BaAlO(BO3) [No. 143] was studied in r2SCAN, where its D_calc equals 4.01 g/cm³, its decomposition energy (negative if stable) equals 66 meV per atom and its E_coh equals 6.36 eV per atom.